Calculations on a substitutional P atom in Ge (defect charge of +1) with PBEsol (remark: the host's gap nearly or wholly closes in this functional) yield a longitudinal force constant ΦL(P–Ge) for the 4 Ge atoms nearest to P of 4.9 eV/Å². Calculations on Rh interstitial in a-Ni60Nb40 (largest interstitial voids as initial sites, relaxed, arithmetic mean over sites) with RPBE on r²SCAN geometries (remark: not checked against measurements; a learned potential made the glass; other atoms move most in some hops) yield a formation energy of the saddle-point configuration of the lowest-barrier hop, with μ_Rh = E(bulk Rh) of 0.94 eV. With LDA on r²SCAN geometries, we obtain for the complex stacking fault lying in the (111) plane of Cu3Au (#221) (R = 1/6[11-2]) (remark: the same calculation in r2SCAN missed its lab check) a fault energy per unit area of 165 mJ/m². Calculations on the reaction O-H* + RuCpEt(CO)2 → O-RuEt(CO)2* + CpH (RuCpEt(CO)2 = dicarbonyl(cyclopentadienyl)(ethyl)ruthenium) at a full inhibitor layer of (dimethylamino)trimethylsilane (bound by SiMe3(NMe2) + H* → SiC3H9* + C2H7N; 2.8 per nm²) on a-SiO2 slab with 4.1 surface OH per nm² (1.45 nm² periodic slab model) with optB88-vdW//r²SCAN+rVV10 (remark: not checked against measurements; one patch of a glass that a learned potential made; the slab has a lower form) yield an energy of the adsorbed products relative to the separated reactants of 1.90 eV. With optB88-vdW//rev-vdW-DF2, we obtain for the reaction Ni(cyclo[CCHCHCHCH])(CH2CHCH2)* → Ni(CH2CHCH2)* + cyclo[CCHCHCHCH]* on Si-terminated NiSi2(111) (remark: this method puts whole depositions too far uphill) a ΔrE for separately adsorbed species of -0.47 eV. With rev-vdW-DF2, we obtain for dissociation of adsorbed cyclo[CH(O)CHCHCHCHCH] into cyclo[CCHCH(O)CHCHCH]* and H* on Ru(10-15) (remark: not checked against measurements) a ΔrE for separately adsorbed species of 0.03 eV. Calculations on an adatom of H on free-standing monolayer 1T-ZrS2 with dielectric-dependent range-separated hybrid r²SCAN (remark: a shallow level, mostly set by the cell's size; depends on the cell's size; such values missed their lab check) yield a (0/+) CTL above the VBM of 2.18 eV, a (0/+) CTL below the CBM of 0.68 eV and an absolute (+1/0) transition level (vacuum level = 0) of -5.32 eV. With transition-state theory on rev-vdW-DF2//r²SCAN+rVV10 (no better than guessing on published processes), we obtain for the initial uptake of MoO2Cl2 after the inhibitor 3-hexyne (100 Pa; a full layer wherever it stays) on bare C54-TiSi2(001) versus amorphous HfO2 with 6.7 OH per nm² (precursor at 10 Pa) (remark: this method missed its lab check on sticking probabilities; first steps on ideal surfaces, not a film's selectivity; one patch of a glass that a learned potential made; the limits are for a further step that takes 1 s or no time; the slab has a lower form; this approach missed its lab check on selectivity; uptake on TiSi2(001) may be too high) a log₁₀ of uptake rate on TiSi2(001) over HfO2 (lower limit, 550 °C) of -6.7 and an upper limit of the common logarithm of the ratio of the uptake rate on the (001) surface of TiSi2 to that on HfO2 at 550 °C of 0.4. With PBEsol ΔSCF on r²SCAN+rVV10 geometries, we obtain for a surface Ti atom (bonded to 5 N, and to 2 N of the adsorbate; 0.2 Å above the adsorbate-free surface's top heavy atom) beside intact adsorbed N2O on clean (100)-oriented TiN surface (surface coverage 0.86 nm⁻²) (remark: its lab check passed, but had no case like this; its calibration, in a metal, may not carry over; at best metastable, as a reacted form is lower) a Ti 2p3/2 BE (vs. EF, one-point calibration to experiment) of 454.99 eV. With r²SCAN+rVV10, we obtain for AlN (wurtzite), Ca content 16.7% and V content 8.33% of cation sites (zero pressure, one Al36Ca8V4N48 SQS) an Al effective coordination number of 3.9, an average bond length lav of Al of 1.900 Å, a Ca effective coordination number of 4.0, an average bond length lav of Ca of 2.246 Å, a V effective coordination number of 3.7 and an average bond length lav of V of 1.820 Å. Calculations on the Σ39 (111) twist grain boundary in fcc Ir with r2SCAN (remark: this method missed its lab check) yield a grain boundary energy per unit area of 0.922 J m-2 and a ΔV/A of 0.13 Å. With LDA, we obtain for anti-aligned bilayer PtSe2 under interlayer sliding (initial stacking AbC AcB, final stacking AbC BaC) (vertical pressure Pz = 1 GPa, site labels in bottom-up order, uppercase anions) (remark: not checked against measurements) a shear domain wall energy (Frenkel-Kontorova model) of 1.168 eV/nm, a tensile domain-wall energy per unit length in the FK model of 1.942 eV/nm and a width of a tensile domain wall in the Frenkel–Kontorova model of 3.63 nm. Calculations on one CO2 molecule in H-containing amorphous SiBCN (8 at.% H, simulated as Si28B24N54C8H10) (at the saddle point of the hop through one cell's limiting aperture, centered 2.43 Å from the closest atom of the undeformed glass, nearest contact O–H 1.92 Å) with r²SCAN+rVV10 (remark: the glass is a bond-switching model; for the intact gas, which may also react with the glass; the gas reacts beyond the saddle) yield a 7th highest harmonic vibrational wavenumber of the guest in the rigid glass of 180 cm-1 and a 8th highest harmonic vibrational wavenumber of the guest in the rigid glass of 120 cm-1. Calculations on the elementary step CO2* → CO* + O* at the Co/Si-terminated (110) surface of CoSi2 with RPBE//rev-vdW-DF2 yield a transition-state energy relative to the gas-phase reactant of 0.38 eV. Calculations on the reaction AlH(CH3)Cl* → AlHCl* + CH3* on Al-terminated γ-TiAl(110) with RPBE//rev-vdW-DF2 (remark: this method puts whole depositions too far uphill) yield a ΔrE for separately adsorbed species of 0.31 eV. Calculations on P substitutional at the S site of freestanding single-layer 2H-MoS2 with HSE06 (remark: such values missed their lab check) yield a (-/0) CTL above the VBM of 0.75 eV, a (-/0) CTL below the CBM of 1.47 eV and an absolute (0/-1) transition level (vacuum level = 0) of -5.62 eV. With ωB97M-V/SMD//B3LYP-D4, we obtain for the aqueous cleavage of the B-N bond of B(OH)2-NHB(NH2)2 (a cluster model of boron nitride) by water (helped by H3PO4) (with 3 extra explicit water molecules and 1 M etchant, via an associative route) (remark: this method missed its lab check) a gas-phase electronic contribution to ΔG‡ at 25 °C of 48.0 kJ/mol, a continuum solvation contribution to the Gibbs energy of activation at 25 °C of -4.2 kJ/mol, a ZPE correction to the activation free energy at 25 °C of -1.4 kJ/mol, a finite-temperature enthalpy correction to the Gibbs free energy barrier (without ZPVE) at 25 °C of -1.9 kJ/mol and an entropy correction (-TΔS) to the Gibbs activation energy at 25 °C of 4.5 kJ/mol. With RPBE at r²SCAN's lattice, we obtain for C on O's site next to interstitial H in HfZrO4 (Pc) (polar orthorhombic phase, Hf and Zr in alternate (001) planes, charge -1, at a 4-fold site of O, C1 symmetry) a C–H bond length at the defect of 1.106 Å. With CCSD(T)//ωB97X-D3(BJ), we obtain for the gas-phase dissociation MoCp(NH2) → MoCp + NH2 (remark: not checked against measurements) a bond dissociation energy (BDE) at 0 K of 4.39 eV. With rev-vdW-DF2, we obtain for the reaction CCHCHCHCHC* + O* → CCHCHCCHC* + OH* on Rh(111) (remark: not checked against measurements) a ΔrE for separately adsorbed species of 0.44 eV. Calculations on gaseous Nb(SH)4⁻ (triplet, anion of: tetrakis(sulfanyl)niobium) with ωB97X-D3(BJ) (remark: a ground state's spin is unsure) yield a q_Hirshfeld(Nb) of 0.36 e, a charge per SH group (Hirshfeld) of -0.34 e, a Nb Hirshfeld spin population of 1.59 and a Hirshfeld spin population on each sulfanyl ligand of 0.10. Calculations on an adlayer of atomic N on Si-terminated IrSi(011) (axes b < a < c) (1.57 nm² cell) with RPBE//rev-vdW-DF2 (remark: not checked against measurements) yield an average formation energy per adsorbed species at 0.6 per square nanometre, relative to N2 in the gas phase of 1.12 eV. With ωB97M-V//r²SCAN+rVV10, we obtain for NF3 adsorbed on AlN(0001) with NH2 on 3/4 of the top Al atoms and NH3 on the remaining 1/4 (non-dissociative adsorption, θ = 1.00 nm⁻²) (remark: not checked against measurements; the slab has an unscreened polarization field) an adsorption energy E_ads (negative = exothermic) of -0.19 eV. Calculations on the gas-phase dissociation AlMeCl2 → AlMeCl + Cl with ωB97M-V//ωB97X-D3(BJ) (remark: not checked against measurements) yield a bond dissociation energy (BDE) at 0 K of 5.18 eV. With HSE06 on r²SCAN+rVV10 geometries, we obtain for ZrO2:Sb (Pca2₁, 18.8% cation-site substitution, 4.69% of O sites vacant for charge balance) (zero pressure, single Zr26Sb6O61 SQS realization, uniform (no nucleation or domain walls) switching through the tetragonal phase) (remark: not checked against measurements; the tetragonal structure is distorted; the reversed state isn't stable) an energy barrier to attain the tetragonal phase of 36.9 meV per formula unit. With optB88-vdW//r²SCAN+rVV10, we obtain for GeH4 adsorbed on a-Al2O3 slab with 7.2 surface OH per nm² (1.11 nm² periodic slab model) (remark: not checked against measurements; includes a surface proton's move; one patch of a glass that a learned potential made; the slab has a lower form) an E_ads of the molecule (negative = bound) of -0.45 eV. With r²SCAN+rVV10, we obtain for the reaction Hf(NMe2)4 → C8H23HfN4* + H* (by C-H scission; Hf(NMe2)4 = tetrakis(dimethylamido)hafnium) at a full inhibitor layer of methanesulfonic acid (bound by MeSO3H → CH3SO3* + ½ H2; 6.1 per nm²) on clean W(110) (1.48 nm² periodic slab model) (remark: an inhibitor lifts off the surface, over an unknown barrier; an unconfirmed saddle; includes a rearrangement of the surface; the inhibitors move aside, over an unknown barrier) an interatomic distance between the reacting carbon and hydrogen atoms at the transition state of 1.61 Å, an interatomic distance between the reacting hydrogen and tungsten atoms at the transition state of 2.00 Å and an interatomic distance between the reacting carbon and tungsten atoms at the transition state of 3.59 Å. Calculations on TiO2 (rutile phase, 8-f.u. supercell, 1 Ti replaced with Hf) (film of Cm symmetry, (110) orientation, epitaxially clamped to RuO2) with r²SCAN+rVV10 (remark: not checked against measurements; for one orientation of the dopants; its symmetry isn't settled) yield an oxygen character of the valence-band-edge states of 1, a proportion of the conduction band edge derived from titanium states of 0.94 and a proportion of the conduction band edge derived from oxygen states of 0.05. Calculations on the reaction N-H* + Hf(NEtMe)4 → N-Hf(NEtMe)3* + HNEtMe (Hf(NEtMe)4 = tetrakis(ethylmethylamido)hafnium) at a full inhibitor layer of acetylacetone (enol) (bound by Hacac + NH2* → C5H7O2* + NH3; 3.4 per nm²) on amorphous Si3N4 with surface densities of 4.3 NH2 and 4.3 NH per nm² (surface cell area 1.16 nm², p = 10 Pa) with transition-state theory on rev-vdW-DF2//r²SCAN+rVV10 (remark: not checked against measurements; from a constrained structure, not a true saddle; its edge-sharing tetrahedra may be unusually reactive; one patch of a glass that a learned potential made; the slab has a lower form; with estimated vibrations) yield a log10 of the rate constant from the adsorbed state in s⁻¹ at 250 °C of -62.3. Calculations on CrB-type MoB with PBEsol + Boltzmann transport (remark: the same calculation in r2SCAN missed its lab check) yield an electron-phonon resistivity at 673 K along [100] of 39.6 uOhm cm, an electron-phonon resistivity at 673 K along [010] of 31.2 uOhm cm, a phonon-limited electrical resistivity along c at 673 K of 27.0 uOhm cm and a direction-averaged phonon-limited resistivity at 673 K of 31.8 uOhm cm. Calculations on the gas-phase ion-pair formation e⁻ + GaMe2(CH2Ph) → GaMe(CH2Ph)⁺ + CH3⁻ + e⁻ with r²SCAN-D4//ωB97X-D3(BJ) (remark: not checked against measurements) yield a 0 K thermochemical threshold energy of 8.92 eV. With r2SCAN, we obtain for an O atom (bonded to 1 In and 3 Zn; 2.61 Å from the defect) at an O vacancy holding one H (charge -1; as H on metal; the missing O was bonded to 3 In; nearest metals In at 1.9 Å, In at 2.0 Å, In at 2.2 Å, Zn at 3.0 Å and In at 3.1 Å) in amorphous InGaZnO4 (remark: such values missed their lab check; a learned potential made the glass; it may ionize in a larger cell; metals trap two of the electrons, and in HSE06 such forms are almost never as stable as charge +1) a ¹⁷O quadrupolar coupling constant C_Q of -1.81 MHz and an asymmetry parameter η of the electric field gradient tensor of 0.40.